DFT results

r²SCAN + T-matrix and Boltzmann transport predicts that aluminum incorporated on the indium sublattice (AlIn) in c-diindium trioxide (S6 site of the In sublattice, net charge +2, 1x10^20 defects per cm^3, ignoring scattering by free electrons and holes) (remark: this method missed its lab check on dopants that give free carriers; the defect's scattering is probably a little low) has a mean phonon-defect scattering rate (0.5 THz) of 0.15 ns⁻¹, a mean phonon-defect scattering rate (1 THz) of 2.9 ns⁻¹, a mean phonon-defect scattering rate (1.5 THz) of 23 ns⁻¹, a mean phonon-defect scattering rate (2 THz) of 80 ns⁻¹, a mean phonon-defect scattering rate (3 THz) of 110 ns⁻¹ and a mean phonon-defect scattering rate (4 THz) of 120 ns⁻¹.